| Compound | System | Functional | Remark | Energy of the most strongly bound state found (relative to the separated reactants) [eV] | Reaction energy (from the most strongly bound state found to the separated products) [eV] |
|---|---|---|---|---|---|
| α-AlF3(11-20) | ligand transfer F* + SiCl2(CH3)2 → Cl* + SiFCl(CH3)2, which hands Cl to a top Al atom (originally bonded to 5 F), 1.39 nm² supercell | RPBE//r2SCAN+rVV10 | not checked against measurements | -0.39 | 0.36 |